1. FrKScAgCl₆ (space group F4̄3m): TPSS (remark: doubtful: the cell and its end members may not have kept one structure) energy of mixing from Fr2ScAgCl6 and K2ScAgCl6 in the Fm-3m structure 1.904 meV/atom